| compound | system | theory | remark | net Bader charge of the hafnium atom under attack [e] | q_Bader(leaving O) [e] | Bader charge on the attacking H atom of the molecule [e] | Bader charge q(H) of the transferred atom [e] |
|---|---|---|---|---|---|---|---|
| non-crystalline HfSiO4 | reaction Hf-O + H2 → Hf-H + H-O of one molecule with one Hf-O bond, at one 2.07 Å bond picked as typical, with the attacked Hf bonded to 6 O, and the leaving O to 1 Si and 2 Hf at angles of 100° and 141° to the bond, with the molecule beside it, before it reacts | r²SCAN+rVV10 | a learned potential made the glass | 2.69 | -1.43 | -0.04 | 0.04 |
| non-crystalline HfO2 | reaction Hf-O + H2 → Hf-H + H-O of one molecule with one Hf-O bond, saddle-point configuration, one Hf–O bond (2.35 Å) picked for low saddle-point energy, attacked Hf bound to 6 O, leaving O shared by 3 Hf, angles of 101° and 139° with this bond | r²SCAN+rVV10 | a learned potential made the glass | 2.62 | -1.26 | -0.46 | 0.40 |